formula & symmetry & case & functional & result \\
\hline
orthorhombic Y$_{3}$Cu$_{4}$Si$_{4}$ & Immm & wavelength: 1550, thickness: 10 & r²SCAN & CIELAB b* -1; CIELAB chroma C*$_{ab}$ 2; fraction of incident solar radiation absorbed by a flat surface 51 %; daylight transmittance at a film thickness of 10 nm 26 %; width of the energy window where the principal components of Re ε differ in sign 0.00 eV; ΔR between polarizations at 1550 nm 18 points \\
monoclinic Zn$_{2}$Ge$_{2}$AsP$_{3}$ & C2 & temperature: 600, carriers: electrons, doping: 19 & r2SCAN's bands with HSE06's correction to the gap (with spin-orbit coupling) & theoretical energy gap including spin-orbit interaction 1.82 eV \\